When the bond-breaking step that turns adsorbed Ti(NH)Cl3 into adsorbed Ti(NH)Cl2 plus chlorine adatom on N/Ti-terminated TiN(100) is calculated with rev-vdW-DF2, the Ti-Cl distance in the transition state (breaking bond) is 3.85 Å, the magnitude of the transition state's imaginary frequency (rigid slab) is 52 cm-1, the net Bader charge on the adsorbate in the transition state is -1.15 e and the zero-point correction to the forward barrier is -0.02 eV.

We ran HSE06 ΔSCF on r2SCAN geometries on Li on Zn's site next to a vacancy of O in wurtzite ZnO (space group P63mc) (charge -1, atom: O with 1 Li at 1.90 Å and 3 Zn at 1.93 to 1.94 Å, 1.9 Å from the defect) (remark: such values missed their lab check) and found that its core-level O 1s binding-energy shift (relative to the perfect crystal) is -0.92 eV.

We ran scalar-relativistic r2SCAN on an isolated pair of neutral As and Sn atoms (lowest electronic state found, classical scattering by the repulsive part of the potential, by centre-of-mass energy) (remark: not checked against measurements) and found that its momentum-transfer cross section (at 100 eV) is 4.63 Å², its momentum-transfer cross section (at 300 eV) is 2.98 Å², its momentum-transfer cross section (at 1000 eV) is 1.68 Å² and its momentum-transfer cross section (at 3000 eV) is 0.874 Å².

We ran HSE06 + Boltzmann transport with a constant mean free path on CaGa (space group Cmcm) (structure optimized with r2SCAN, axes chosen so that b > c > a) (remark: the same calculation in r2SCAN missed its lab check; the lattice has imaginary phonons at 295 K in one or more functionals; so anisotropic that a polycrystal's value can lie far from the mean) and found that its apparent carrier density from the size of the mean Hall coefficient at 295 K is 1.30 ×10²² cm⁻³ and its Hall mobility at 295 K per nm of mean free path is 2.63 cm²/(V s).

We ran DFT (LDA) on Pca2_1 HfO2:(Al,Ce) with 12.5% Al and 6.25% Ce on the cation sublattice and 3.12% charge-compensating V_O on the O sublattice (fully relaxed, single Hf26Al4Ce2O62 SQS) (remark: not checked against measurements; uncertain, as one strain is very soft) and found that its Hill bulk modulus is 203 GPa and its Hill shear modulus is 83 GPa.

We ran r2SCAN+rVV10 with HSE06 band edges on K in an interstitial position in α-SnO (growth conditions chosen to minimise the dopant's formation energy, K chemical potential -1.5 eV referenced to the element) (remark: an unsure finite-size correction; a lower state may be missing; not converged with the cell's size; not checked against measurements) and found that its formation energy with Fermi level at valence band top (charge +1) is 3.81 eV and its formation energy with Fermi level in mid gap is 3.95 eV.

We ran RPBE-D3//r2SCAN+rVV10 on HBr on clean β-Si3N4(0001) (coverage 0.67 per nm², reacted: split into Br (on Si) and H (on N), 1 Br-H bond opened) (remark: not checked against measurements; the surface is metastable, as it has a lower form; other products may be lower) and found that its reactive adsorption energy from the gas (negative if exothermic) is -3.22 eV.

When NiI2* on Ni(111) is calculated with RPBE//rev-vdW-DF2 (remark: the same calculation in rev-vdW-DF2 missed its lab check on binding energies), the harmonic free energy of adsorption at 10 Pa (200 °C) is -1.15 eV, the harmonic free energy of adsorption at 10 Pa (300 °C) is -0.88 eV and the harmonic free energy of adsorption at 10 Pa (400 °C) is -0.61 eV.

We ran PBE0-D3(BJ)//ωB97X-D3(BJ) on F atom elimination from C6F14 upon gas-phase electron capture to leave the CF3CF2CFCF2CF2CF3⁻ anion (parent molecule: perfluorohexane) (remark: not checked against measurements) and found that its thermochemical threshold energy at 0 K is 1.97 eV.

We ran r2SCAN-D4/SMD//B3LYP-D4 with 12 explicit outer waters on the aqueous equilibrium [VO2F2]⁻ + HF + H2O ⇌ [VOF3(OH)(H2O)]⁻ (remark: not checked against measurements, and ωB97M-V/SMD's mean absolute error on binding constants is 1.8 log units) and found that its log10 of the equilibrium constant at 25 °C is 0.0.

When N in an interstitial position in beta-Ga2O3 (spin magnetic moments of 0 and 1 μB in charge states +3 and +2, respectively, metastable in charge state +3) is calculated with hybrid DFT (HSE06) (remark: the same atoms are lower as another defect), the transition level above valence band (+3/+2) is 1.23 eV and the transition level below conduction band (+3/+2) is 2.98 eV.

When a freestanding ZrO2 membrane with (001) faces and 6 cation layers, derived from the monoclinic P21/c polymorph (each face with 1 extra O in peroxide form per 27 Å² surface cell) is calculated with r2SCAN+rVV10 (remark: not checked against measurements), the change from the bulk in the spacing between cation layers 1 and 2 (counted from the surface, mean of both faces) is 1.0 %, the change from the bulk in the spacing between cation layers 2 and 3 (counted from the surface, mean of both faces) is 1.4 % and the change from the bulk in the spacing between cation layers 3 and 4 (counted from the surface, mean of both faces) is 1.2 %.

We ran r2SCAN+rVV10 on cluster of 6 Cu atoms on Al(111) (most stable three-dimensional or standing geometry) and found that its shortest Cu-Cu distance within the cluster is 2.32 Å, its shortest distance to a surface Al atom is 2.36 Å, its net Hirshfeld spin moment on the cluster is 0.0 μB and its adhesion energy against the free cluster frozen in this shape (positive if bound) is 9.54 eV.

We ran B3LYP-D4/C-PCM on the third intermediate in the aqueous cleavage of the Si-Ge bond of SiH(GeH3)F-GeH3 (a cluster model of SiGe) by F⁻ (3 further explicit waters, etchant at 1 mol/L, associative path; at this point: with the bond broken and a new group on the center) and found that its Si-Ge distance (bond to the leaving group) is 5.669 Å, its Si-O distance (new bond) is 1.993 Å and its angle between the new bond and the bond to the leaving group is 43 degrees.

When a substitutional Re impurity at the B site in h-BN (space group P63/mmc) is calculated with r2SCAN+rVV10 with HSE06 band edges, the highest stable charge is 2 e and the lowest stable charge is -2 e.

When CN adlayer on the Cu(111) surface (slab cell with a surface area of 0.9 nm²) is calculated with optB88-vdW//rev-vdW-DF2 (remark: at best metastable in rev-vdW-DF2), the mean formation energy per adsorbate (11.1 per nm², against CH4(g), NH3(g) and H2(g)) is 3.29 eV and the mean formation energy per adsorbate (13.3 per nm², against CH4(g), NH3(g) and H2(g)) is 3.71 eV.

When the reaction Ge2H6(g) → GeH3* + GeH3* (dissociative adsorption; GeH3 goes to the Ge atom and GeH3 to the Si atom) at the two atoms of one dimer (bare Ge and bare Si) on otherwise hydrogen-terminated Ge(001) 2x1 surface (in-plane supercell area 2.56 nm²) is calculated with RPBE//r2SCAN+rVV10 (remark: r2SCAN+rVV10 missed its lab check on barriers; other bonds change too; the product isn't quite the equation's), the reverse barrier is 1.03 eV.

When the first intermediate in the cleavage of the Y–O bond of the Y2O3 cluster model YCl2(H2O)-OY(OH)2(H2O) by HF in aqueous solution (3 further explicit waters, etchant at 1 mol/L, a path on which the metal first binds the new group; at this point: with the bond whole and a new group other than water on the metal) is calculated with ωB97M-V/SMD//B3LYP-D4, the Y-O Wiberg bond order (bond to the leaving group) is 0.42, the intrinsic atomic orbital charge on the central Y is 1.21 e, the intrinsic atomic orbital charge on the leaving O is -0.83 e and the Y-F Wiberg bond order (new bond) is 0.52.

When a Pt atom (bonded to 3 C, and to 3 Mo of the surface) of intact adsorbed Pt(MeCp)Me3 on pristine Mo(110) (adsorbed at an areal density of 0.89/nm²) is calculated with PBEsol ΔSCF on r2SCAN+rVV10 geometries (remark: not checked against measurements; partly dissociated, with a bond stretched by over 18%; less sure for a transition metal in a compound), the core-level Pt 4f7/2 binding-energy shift (relative to Pt bonded to 8 C in gaseous Pt(MeCp)Me3, after adding the adsorbate-free surface's work function) is -1.70 eV.

We ran scalar-relativistic MP2 on an isolated Sc⁰–In⁰ atom pair (lowest-energy state found, with respect to the isolated atoms) (remark: not checked against measurements) and found that its interaction energy (0.3 Å apart) is 6937.0 eV, its interaction energy (0.35 Å apart) is 4672.2 eV, its interaction energy (0.4 Å apart) is 3277.2 eV, its interaction energy (0.45 Å apart) is 2373.5 eV, its interaction energy (0.5 Å apart) is 1768.8 eV and its interaction energy (0.6 Å apart) is 1016.8 eV.

We ran DFT (r2SCAN) on an O atom (bonded to 3 In and 1 Zn; 2.84 Å from the defect) at interstitial H (charge +1; as a hydroxyl; nearest metals Zn at 2.4 Å, In at 2.6 Å, Ga at 2.6 Å, In at 2.7 Å and In at 2.8 Å) in amorphous In-Ga-Zn-O (In:Ga:Zn = 10:1:1) (remark: not checked against measurements; a learned potential made the glass; without the cell's charged background, about 0.2 eV higher per unit of positive charge; with the core hole its sign may differ) and found that its initial-state O 1s binding-energy shift (relative to its element's mean in the defect-free film) is 0.20 eV and its initial-state O 1s binding-energy shift (relative to the same atom without the defect) is 0.04 eV.

We ran rev-vdW-DF2 on adsorbed Si atom on Ir(211) and found that its net Bader charge on the adsorbate is 0.81 e, its work function change on adsorption (one adsorbate per 1.09 nm²) is -0.05 eV and its highest harmonic wavenumber of the adsorbate is 293 cm-1.

When the reaction Ir(CH2CHCH2)3(g) + Al(C2H5)3(g) → IrAl(s) + 15/2 C2H4(g) is calculated with CCSD(T) with measured sublimation enthalpies and rev-vdW-DF2's formation energy of the solid, the reaction enthalpy at 298 K is 0.46 eV.

When bis(cyclopentadienyl)dimethylhafnium adsorbed on methylated amorphous SiO2 (a model of SiOCH), with 2.8 Si-CH3 and 1.4 OH per nm² (1.45 nm² cell, gas at 10 Pa) is calculated with transition-state theory on rev-vdW-DF2//r2SCAN+rVV10 (remark: not checked against measurements; one patch of a glass that a learned potential made; the slab may have a lower form), the log10 of the equilibrium fractional coverage by the intact molecule, ignoring reactions (250 °C) is -8.5.